Simulation summary

## initially bare tetragonal SrTiO3(001), TiO2-ended, after replacing 2.5 O per nm² by S, 1.21 nm² cell
RPBE//r2SCAN+rVV10 results
remark: a rebuilt layer, which a real surface needn't reach
ΔV_vac relative to the unmodified surface, referenced to the bulk-like potential in the slab interior: -0.06 eV

## (10-14)-oriented MnCl2 surface, reaction Mn(SMe2)* + 2 Cl* → Mn vacancy + MnCl2(SMe2)(g) at a top Mn atom (originally bonded to 5 Cl), 1.58 nm² cell
r2SCAN+rVV10 results
remark: not checked against measurements
energy to desorb the etch product: 2.83 eV

## a regular C-C bond with added 2 H near the interface of SiO2 on the polar faces of 4H-SiC (model 4), 1.1 Å into the 4H-SiC from interface 1, the Si face, (0001), of 4H-SiC against SiO2
HISS results
remark: one site in one model; the passivant doesn't stay bonded at the defect; its depth differs with its charge; the same calculation in HSE06 missed its lab check
+2/0 trap level above the valence band edge of 4H-SiC: 0.71 eV

## a-GaZnO (Ga:Zn = 1:2), Zn atom (bonded to 4 O; 3.53 Å from the defect) at an O vacancy (charge +2; the missing O was bonded to 1 Ga and 3 Zn; nearest metals Ga at 2.1 Å, Zn at 2.4 Å, Zn at 2.4 Å, Zn at 2.6 Å and Zn at 3.3 Å)
r²SCAN results
remark: not checked against measurements; a learned potential made the glass; includes a lasting rearrangement of the glass; without the cell's charged background, about 0.2 eV higher per unit of positive charge; with the core hole its sign may differ
Zn 1s binding energy shift in the initial-state approximation, relative to the Zn mean in the pristine film: 0.18 eV
defect-induced initial-state shift in the Zn 1s binding energy of the same atom: -0.08 eV